| Crystal | System | Method | Remark | ¹⁷⁷Hf isotropic hyperfine parameter a_iso [MHz] | ¹⁷⁷Hf anisotropic hyperfine parameter b (A∥ = a + 2b) [MHz] |
|---|---|---|---|---|---|
| ferroelectric orthorhombic HfO₂ | H at an interstitial site neighboring Y replacing Hf (Hᵢ–Y_{Hf}), charge -1, spin 1/2, about C1 symmetry, nucleus: Hf with 7 O at 2.01 to 2.27 Å and 1 H at 2.18 Å, 2.18 Å from the atom with the most spin | DD-PBE0 on HSE06 geometries | this charge is never the stable one; the electron may be partly the host's own; the isotropic part lacks core polarization | 21.6 | 8.06 |